First-principles data

| Formula | Symmetry | Case | Method | Remark | Result |
|---|---|---|---|---|---|
| hexagonal CoCuHg4 | P6_222 | - | PBE | - | total magnetic moment per atom 0.17 μ_B/atom |
| tetragonal TlScTe2 | P4/mmm | - | PBEsol | - | enthalpy of formation -0.45 eV/atom |
| trigonal HfNb2Mo3N6 | P3m1 | - | PET-OMAD-S (machine-learned potential) | - | average volume per atom 10.4 A^3/atom |
| trigonal CsAg3O2 | P-3m1 | +1.6% (0001) biaxial strain | PBE | - | lattice strain Δd/d_0 of the (0001) planes -1.481 % |
| MoReS2Se2 | - | free-standing 2D crystal, under an in-plane biaxial strain of +1.5% | PBE | - | D(E) averaged from about 0.2 eV below to about 0.2 eV above E_F 0.579 states/eV per atom; strain energy 3.627 meV per atom; mean in-plane stress (σ_xx + σ_yy)/2 (negative in compression) 1.299 N/m |
| Hf2Zr3Se10 | C2/m | +0.75% uniaxial strain along [010] | PBE | - | calculated band-gap energy 0.00 eV |
| tetragonal CoRuAl2 | P4/mmm | uniaxial strain ∥ [001]: -1.5% | PBEsol | - | average volume per atom 12.2 A^3/atom |
| rhombohedral Cd2AlIn3O8 | R-3m | +3.6% (0001) biaxial strain | LDA | doubtful | orientationally averaged effective hole mass (harmonic average) 1.774 m₀ |